{"compound": "V4AgAuS8 (vanadium silver gold sulfide)", "space_group": "Cm, #8", "method": "DFT (r2SCAN)", "density of states within about 0.4 eV of the Fermi level [states/eV per atom]": 0.576}